PBEsol predicts that a (001) superlattice of rutile TiO2 and SnO2 (3 and 1 cation planes in turn, stress-free) (remark: not checked against measurements) has an energy relative to 0.75 rutile TiO2 + 0.25 rutile SnO2 of 73.5 meV per formula unit.